formula & system & theory & remark & result \\
\hline
reduced-density amorphous InGaZnO$_4$ (ρ = 4.75 g cm⁻³) & O atom (bonded to 1 In, 1 Ga and 1 Zn at 1.82 to 2.13 Å) (the higher in coupling of 2 such), defect-free, quenched sample 2 & r2SCAN with semicore states & such values missed their lab check; a learned potential made the glass & ¹⁷O quadrupole coupling constant (C_Q) 5.40 MHz \\
diamond cubic silicon & Sc substitutional, in its lowest form at each charge & DFT-HSE06 & - & relaxation volume for q = -1, E$_F$ at the VBM 15.3 Å^3; relaxation volume for q = -1, E$_F$ at the CBM 18.1 Å^3; strain derivative of the defect formation energy, dE_f/dε, for biaxial tension in the (001) plane, q = -1, E$_F$ at the VBM -118 meV/%; slope of defect formation energy vs. tensile strain, uniaxial stress along [110], charge -1, Fermi level at the valence band edge -55 meV/% \\
amorphous oxide with a metal composition of In:Ga:Zn = 2:1:1 & In atom (bonded to 5 O; to 6 O without the defect; 2.56 Å from the defect) at an O vacancy (charge 0; the missing O was bonded to 4 In; nearest metals In at 1.9 Å, In at 2.2 Å, In at 2.6 Å, In at 2.7 Å and Zn at 3.2 Å) & HSE06 on r2SCAN geometries & such values missed their lab check, which had only other elements; a learned potential made the glass & ¹¹⁵In NMR quadrupolar coupling parameter C_Q -92 MHz \\
Te-doped m-HfO$_2$ (P21/c), 6.25 cat% Te & stress-free, one quasi-random Hf30Te2O64 cell & r2SCAN+rVV10 & not checked against measurements & mean high-frequency relative permittivity 4.70 \\